Calculated properties

IrNi2Cu (Cmcm, no. 63) / optB88-vdW / net moment 0.13 μB per atom
hexagonal perovskite CsMgCl3, (0001) plane strained biaxially by -1.5% / LDA / energy relative to the unstrained cell 2.664 meV/atom / mean in-plane stress, positive in tension -1.197 GPa
YP (P63/mmc, no. 194) / PBE / density of states within about 0.2 eV of the Fermi level 0.037 states/eV per atom / shear modulus (Hill average) 20.38 GPa / Young's modulus (Hill average) 55.51 GPa / energy relative to the rocksalt structure 250.2 meV/atom / Poisson's ratio (Hill average) 0.362
AsP3 (Cm, no. 8) / optB88-vdW / volume 21.4 Å³ per atom
stannite Cu2HgGeS4 / r²SCAN / lattice constant a 5.507 Å / lattice constant c 10.49 Å / density 5.516 g/cm³ / mean distance to the nearest neighbour 2.304 Å / shortest distance from Hg to its first shell of neighbours 2.567 Å / longest distance from Hg to its first shell of neighbours 2.567 Å [measured: a = 5.487, c = 10.543 Å (stannite, 300 K), density 5.5339 g/cm³ (tetragonal, low-temperature modification, X-ray density)]
BeCd2HgTe4 (Pmm2, no. 25) / MACE-MPA-0+D3(BJ) (machine-learned potential) (remark: without LO-TO splitting) / top optical phonon 452 cm⁻¹
Co4NiSi10 (Immm, no. 71) / GFN1-xTB (tight binding) / bulk modulus 152 GPa
Au4AgIn2Sn (Pmm2) / PET-OMat-S (machine-learned potential) / volume 21.4 Å³ per atom
RhCu (P-6m2) / PBEsol / density of states within about 0.2 eV of the Fermi level 1.373 states/eV per atom / mean Fermi velocity 2.710 10⁵ m/s / spin polarisation near the Fermi level -9.52 % / largest spin moment on one atom 0.189 μB
HfTi4N5 (I4/m), -3% biaxial strain in the (100) plane / r²SCAN / volume 9.6 Å³ per atom
ZrS2, sheet, +1.5% uniaxial strain along a shortest lattice vector, other dimensions held / PBE0@PBE / electron affinity 4.44 eV
SbBN2 (C2/m, no. 12), (100) plane strained biaxially by -2.4% / rVV10 / energy relative to the unstrained cell 19.76 meV/atom / mean in-plane stress, positive in tension -9.642 GPa
TiBr3, sheet, -0.75% uniaxial strain along the shortest lattice vector / r²SCAN / electron affinity 5.01 eV
NaMnVF6 (P42nm), +1% biaxial strain in the (001) plane / r²SCAN / volume 12.8 Å³ per atom
Pb5SSe4 (R3m) / PET-OMat-S (machine-learned potential) (remark: doubtful: it relaxed to a cell whose proportions differ from the given one's by over 8%; without LO-TO splitting) / top optical phonon 203 cm⁻¹
cubic perovskite CsPbF3 / PBEsol (remark: doubtful: it includes the strain energy of another functional's geometry) / energy of formation -2.50 eV per atom